formula  symmetry  method  compression modulus [GPa]
trigonal O6PSbSr  P312  optPBE-vdW  114